Calculated properties

| Formula | System | Theory | Remark | Log10 of the reaction probability per collision from the gas (300 °C, if the layer doesn't block it) |
|---|---|---|---|---|
| chd* → cyclo[CH2CHCHCHCHCH]* + H* on Mo(110) with 10.7 O nm⁻² preadsorbed | 1.12 nm² cell, chd: 1,3-cyclohexadiene | harmonic transition-state theory on rev-vdW-DF2 | this method missed its lab check on clean surfaces' barriers; the layer has a lower arrangement that the search missed; the layer rearranges into a higher form than its reference, and a lower one may exist; any barrier to entering the layer is left out; may be too fast, as any rise to the separated fragments isn't counted | 0.0 |
| reaction Ru(CH2CHCHCH2)(PhEt)* → Ru(cyclo[C(CHCH3)CHCHCHCHCH])(CH2CHCHCH2)* + H* on Ru(0001) precovered with 7.5 O per nm² | 1.59 nm² cell, PhEt: ethylbenzene | harmonic transition-state theory on r²SCAN+rVV10//rev-vdW-DF2 | the same calculation in rev-vdW-DF2 missed its lab check on clean surfaces' barriers; may be too fast, as any rise to the separated fragments isn't counted | 0.0 |
| the reaction RhCl(PF3)2* → RhCl(PF3)* + PF3* on Rh(211) precovered with 7.3 CO per nm² | 1.78 nm² cell | harmonic transition-state theory on RPBE//rev-vdW-DF2 | may be too fast, as any rise to the separated fragments isn't counted | -6.7 |
| dissociation of adsorbed Ir(CH2CHCH2)3 into adsorbed Ir(CH2CHCH2)2(CH2CCH2) and H on CH2CHCH2-precovered Ir(111) (3.1 CH2CHCH2 per nm²) | in-plane cell area 1.61 nm² | harmonic transition-state theory on optB88-vdW//rev-vdW-DF2 | the same calculation in rev-vdW-DF2 missed its lab check on clean surfaces' barriers; any barrier to entering the layer is left out; may be too fast, as any rise to the separated fragments isn't counted | -2.6 |